DFT results

With rev-vdW-DF2//r2SCAN+rVV10, we obtain for (cyclopentadienyl)tris(dimethylamido)hafnium adsorbed on a full inhibitor layer of pivalic acid (bound by tBuCOOH + OH* → C5H9O2* + H2O; 2.8 per nm²) on amorphous SiO₂ film surface with an areal OH density of 4.1/nm² (1.45 nm² cell) (remark: not checked against measurements; one patch of a glass that a learned potential made; the slab has a lower form) a molecular E_ads, negative for exothermic adsorption of -0.83 eV.